Calculated properties

According to r2SCAN+rVV10, BF3 adsorbed on amorphous HfO2 with 6.7 OH per nm² (coverage 0.84 per nm², intact) (remark: one small patch, and a learned potential made the glass; a bond of the surface opens) has a shortest bond from adsorbate F to surface Hf of 2.28 Å, a shortest bond from adsorbate B to surface O of 1.43 Å, a shortest hydrogen bond (O-H···F, from the surface's H to the acceptor) of 1.70 Å and a largest change in B-F bond length on adsorption of 0.174 Å.